Computed values

Task: estimate the rev-vdW-DF2 result for an ordered monolayer of the phosphonic acid C12H11O3P (R-PO(OH)2 → RPO3H* + ½ H2, R = biphenyl-4-yl) on pristine Cu(111) (areal density 5.21 nm⁻², 2-molecule supercell) (remark: this kind of calculation missed its lab check; such changes were mostly too negative).
Answer: work function shift ΔΦ on coating -1.38 eV